According to r²SCAN with HSE06 band edges, interstitial S in Na6MgS4 (space group P63mc) (in the growth that favours it most) has a formation energy with Fermi level in mid gap of 0.73 eV.

At the r2SCAN level, a self-trapped electron in CoGeTe (space group Pbca) (remark: no self-trapped carrier was found) shows a trapping energy of 0.00 eV.

According to HSE06, a defect pair of O-site N and O-site C in m-HfO2 (remark: a level of C_O–N_O may be missing) has a binding energy (positive if they attract) (Fermi level at mid-gap) of 2.80 eV, a binding energy (positive if they attract) (Fermi level at the conduction band's bottom) of -0.54 eV and a binding energy (positive if they attract) (between neutral defects) of 3.05 eV.

According to r²SCAN+rVV10, a (11-20)-oriented ordered Mg0.5Cd0.5Se0.5S0.5 surface (space group R3m) (terminated by MgCdSeS over MgCdSeS) has a surface energy of 0.56 J/m2.